Simulation summary

| Crystal | Space group | Case | Functional | Electron affinity χ [eV] |
|---|---|---|---|---|
| AgGeSiP3 (010) surface | Cm | film 3.8 angstroms in thickness | GGA-PBEsol | 4.43 |
| In3GaPAs3 (11-20) surface | P3m1 | film 6.3 angstroms in thickness | HISS | 4.09 |